Simulation summary

Crystal, Symmetry, System, Theory, Remark, Result
CuInTe2, P212121, (201) surface, r²SCAN+rVV10, may be polar, surface energy 0.41 J/m²
Mg2GaPN4, Pmn21, point defect Fe_Ga, "the study of a defect (r²SCAN, against HSE06's band edges)", -, "defect's formation energy in mid-gap, under the growth that favours it 1.10 eV"
Y4PbSb3, I4/mmm, -, r²SCAN+rVV10, -, shear modulus 31 GPa; Young's modulus 80 GPa
TaVSi, P-62m, -, r²SCAN, -, density 9.81 g/cm³; cohesive energy 6.39 eV/atom; states at Fermi level 0.245 per eV per atom
Rb2CuVTe2Se2, C2/c, -, GGA-PBEsol, -, energy of formation -0.72 eV per atom
PdPbGe, P213, -, r²SCAN, -, net moment 0.00 μB per atom
(112)-oriented NaCuZnSiS4 surface, I-4, -, r²SCAN, -, surface energy 0.37 J/m²
ordered Sn0.75Ge0.25O2, P2/m, -, r²SCAN, -, density 6.77 g/cm³; energy above competing phases 36 meV/atom; cohesive energy 4.85 eV/atom
Ac6PdI10, P-1, -, r²SCAN+rVV10, -, net moment 0.00 μB per atom
LuAl3Te6, P-31c, -, r²SCAN+rVV10, -, energy of formation -0.76 eV per atom
TlCu3O2, R-3m, -, r²SCAN+U+rVV10, -, volume 16.3 Å³ per atom
LaCuMgS3, Cmcm, -, r²SCAN, -, bulk modulus 78 GPa
TlTi6O4N4, P21/m, (001) surface, RPBE, -, adsorption energy of CO by RPBE -0.04 eV
(012)-oriented ordered LiBaAs0.5P0.5 surface, Pmmn, -, r²SCAN, -, surface energy 0.61 J/m²
NiCo7Sn11Sb2Te11, P-1, -, r²SCAN, -, density 7.41 g/cm³; cohesive energy 3.37 eV/atom; states at Fermi level 0.268 per eV per atom
Ag2BiCl2F3, P-1, point defect Pb_Bi, "the study of a defect (r²SCAN, against HSE06's band edges, with one trapped carrier's self-interaction removed)", -, "defect's formation energy in mid-gap, under the growth that favours it -0.26 eV"